Within GAM, Pb2SeTe (R-3m) is found to have a configurational energy (Imma ordering taken as zero) of -9.773 meV per atom.

Within HSE06, SnPtS4 (P2/c, No. 13) is found to have a configurational energy (Imma ordering taken as zero) of -9.463 meV per atom.